Computed values

Task: estimate the transition-state theory on rev-vdW-DF2//r2SCAN+rVV10 result for the reaction [C4H7O]* + Ru(EtCp)2 → EtCp* + [C4H7O]Ru(EtCp)* (Ru(EtCp)2 = bis(ethylcyclopentadienyl)ruthenium) at a full inhibitor layer of butanal (bound by butanal → C4H7O* + ½ H2; 5.6 per nm²) on pristine TiN(100) (surface cell area 1.78 nm², p = 10 Pa) (remark: not checked against measurements; a structure isn't fully relaxed; from a constrained structure, not a true saddle; with estimated vibrations).
Answer: log10 k<sub>fwd</sub> (k<sub>fwd</sub> in s⁻¹, adsorbed reactant) at 250 °C -61.0

Q: What does optB88-vdW//rev-vdW-DF2 give for the surface reaction RuI<sub>2</sub>_ads → RuI_ads + I_ads on single-crystal Ru(0001) (remark: the same calculation in rev-vdW-DF2 missed its lab check)?
A: The energy barrier for the surface reaction from the adsorbed initial state is 0.06 eV.

Q: What does DFT-HSE06 give for the oxygen self-interstitial neighboring an aluminum atom occupying a gallium lattice site in indium gallium zinc oxide [#10] (Ga and Zn ordered in rows, charge +1, spin 1/2, about Cs symmetry, nucleus: In with 6 O at 2.13 to 2.36 Å, 2.36 Å from the atom with the most spin) (remark: the isotropic part lacks core polarization)?
A: The ¹¹⁵In isotropic hyperfine constant is -12.8 MHz and the axial component of the ¹¹⁵In hyperfine tensor, (A∥ − a<sub>iso</sub>)/2 is -0.58 MHz.

Q: What does PBEsol (partly with r2SCAN force constants) + T-matrix and Boltzmann transport give for a fluorine atom occupying an arsenic lattice site in cubic boron monoarsenide (q = -1, S = 1/2, F relaxed off-site, no electron-phonon scattering, defect density 1e20 cm⁻³) (remark: the same calculation in r2SCAN missed its lab check on dopants that give free carriers; leaves out scattering by the defect's spin or reorientation)?
A: The mode-averaged phonon scattering rate at 1.5 THz due solely to defect-induced mass disorder is 0.13 ns⁻¹, the mode-averaged phonon scattering rate at 2 THz due solely to defect-induced mass disorder is 0.40 ns⁻¹, the mode-averaged phonon scattering rate at 3 THz due solely to defect-induced mass disorder is 2.0 ns⁻¹, the mode-averaged phonon scattering rate at 4 THz due solely to defect-induced mass disorder is 7.8 ns⁻¹, the mode-averaged phonon scattering rate at 6 THz due solely to defect-induced mass disorder is 46 ns⁻¹ and the mode-averaged phonon scattering rate at 8 THz due solely to defect-induced mass disorder is 51 ns⁻¹.

Task: estimate the transition-state theory on HSE06-D3(BJ)//r2SCAN+rVV10 result for the reaction [C2H3O2]* + Hf(NEtMe)4 → NEtMe* + [C2H3O2]Hf(NEtMe)3 (Hf(NEtMe)4 = tetrakis(ethylmethylamido)hafnium) at a full inhibitor layer of acetic acid (bound by AcOH + NH2* → C2H3O2* + NH3; 4.3 per nm²), less one molecule per cell, on amorphous Si3N4 with 4.3 NH2 and 4.3 NH per nm² (1.16 nm² cell, gas at 10 Pa) (remark: not checked against measurements; crowded by its periodic images; from a constrained structure, not a true saddle; its edge-sharing tetrahedra may be unusually reactive; one patch of a glass that a learned potential made; the slab has a lower form; with estimated vibrations).
Answer: log10 k<sub>fwd</sub> (k<sub>fwd</sub> in s⁻¹, adsorbed reactant) at 250 °C -9.1

Q: What does rev-vdW-DF2 give for the band of the Si-O stretch of OH bonded to Si (mixed with the motion of the slab's own bonds; one mode per cell) at the reacting site before the step O-HfCl3* + H2O → O-HfCl2(OH)* + HCl (earlier: HfCl4 binds at O-H and loses Cl as HCl) on hydroxylated (101) face of α-cristobalite SiO<sub>2</sub> with 4.9 OH nm⁻² present as single silanols (1.6 nm² supercell)?
A: The avg. bond length (stretching bonds) is 1.647 Å.

Q: What does r2SCAN+rVV10 give for tetragonal (P42/nmc) HfO2 with Si on 6.25% of the cation sites, with the dopants filling adjacent cation planes in turn, normal to the polar phase's b axis (stress-free, Hf30Si2O64 cell)?
A: The effective coordination number of silicon is 4.0, the mean Si bond length is 1.666 Å, the effective coordination number of hafnium is 6.6, the mean Hf bond length is 2.134 Å, the effective coordination number of oxygen is 3.0 and the mean O bond length is 2.070 Å.

Task: estimate the transition-state theory on optB88-vdW//r2SCAN+rVV10 result for (cyclopentadienyl)trimethoxohafnium adsorbed on AlN(0001) with θ(NH<sub>2</sub>) = 0.75 and θ(NH<sub>3</sub>) = 0.25 per top-layer Al atom (surface cell area 1.00 nm², p = 10 Pa) (remark: not checked against measurements; the polar slab has an unscreened field).
Answer: log10(θ) at adsorption-desorption equilibrium for the intact molecule, 250 °C, reactions ignored -8.5

Q: What does r2SCAN-D4//ωB97X-D3(BJ) give for gaseous GeH2I2 (name: diiodogermane) (remark: this method's mean absolute error is over its lab check's limit)?
A: The vertical IP is 9.13 eV.

Task: estimate the r2SCAN+rVV10 result for Ga<sub>0.75</sub>Sc<sub>0.25</sub>N in the flat-layer P6_3/mmc-type hexagonal structure (planarity imposed), 16.7% of cation sites occupied by Gd (σ = 0, single SQS configuration, Ga<sub>28</sub>Sc<sub>12</sub>Gd<sub>8</sub>N<sub>48</sub>) (remark: not checked against measurements).
Answer: relative energy with respect to the wurtzite phase 180.9 meV per formula unit

Task: estimate the ωB97M-V//r2SCAN+rVV10 result for NH<sub>3</sub>-adsorbed hydroxylated anatase TiO<sub>2</sub> (001) surface, 4.7 terminal OH groups/nm² (molecularly adsorbed at 0.78 per nm²) (remark: not checked against measurements; the real surface's reconstruction is left out; at best metastable, as a reacted form is lower in r2SCAN+rVV10).
Answer: E<sub>ad</sub> (negative values indicate attraction to the surface) -0.84 eV

Q: What does harmonic transition-state theory on rev-vdW-DF2 give for CH<sub>3</sub>N(C)CH<sub>2</sub>CO* → CH<sub>3</sub>N(C)CH<sub>2</sub>* + CO* on Ni(111) (remark: this method missed its lab check on barriers)?
A: The log10 of the rate constant of the forward reaction in s⁻¹ at 200 °C is 6.9, the log10 of the rate constant of the forward reaction in s⁻¹ at 300 °C is 8.2, the log10 of the rate constant of the forward reaction in s⁻¹ at 400 °C is 9.0 and the 300 °C reverse rate constant per site at unit coverages, log10(k/s⁻¹) is 3.8.

Task: estimate the optB86b-vdW on r2SCAN geometries result for Na in solid solution in nickel monoaluminide [#221] (chemical-potential range limited by precipitation of the pure elements or by vacancies forming spontaneously, without other compounds as competing phases) (remark: the same calculation in r2SCAN missed its lab check; this route is in doubt).
Answer: Ni-rich equilibrium activation enthalpy of diffusion via V_Ni, with its most stable site as the zero of energy 5.26 eV, Q (V_Al mechanism, equilibrium, Ni-rich, from the most stable site) 2.55 eV, Q (V_Ni mechanism, equilibrium, Al-rich, from the most stable site) 2.46 eV and Al-rich equilibrium activation enthalpy of diffusion via V_Al, with its most stable site as the zero of energy 4.00 eV

Q: What does harmonic transition-state theory on r2SCAN+rVV10//rev-vdW-DF2 give for the reaction Si3H8* → SiH3SiHSiH3* + H* on Si-terminated C54-TiSi2(111) precovered with 10.3 Cl per nm² (1.36 nm² cell) (remark: the same calculation in rev-vdW-DF2 missed its lab check on clean surfaces' barriers; the layer has a lower arrangement that the search missed; the surface itself rearranges; counts from the reactant's rearranged layer; the top may be too high, as its layer is in a higher form than the reactant's; may include a further rebuilding of the surface)?
A: The log10(reaction probability per collision from the gas) at 300 °C, site blocking by the layer ignored is -21.3.

Q: What does harmonic transition-state theory on rev-vdW-DF2 give for the surface reaction COOH* → CO<sub>2</sub>* + H* on the Ni-terminated δ-Ni<sub>2</sub>Si(100) surface (axes b < a < c) (remark: this method missed its lab check on barriers)?
A: The log10 of the rate constant of the forward reaction in s⁻¹ at 200 °C is 2.7, the log10 of the rate constant of the forward reaction in s⁻¹ at 300 °C is 4.6, the log10 of the rate constant of the forward reaction in s⁻¹ at 400 °C is 5.9 and the 300 °C reverse rate constant per site at unit coverages, log10(k/s⁻¹) is 3.6.

Q: What does one-shot HSE06 on r2SCAN+rVV10 orbitals and geometries give for a free-standing (011) film of 8 cation layers cut from monoclinic (P21/c) HfO2 (at +3% biaxial strain, bare) (remark: this method missed its lab check; the k-mesh can miss a band edge)?
A: The ionisation energy from the bulk band edge (mean of both faces) is 6.99 eV.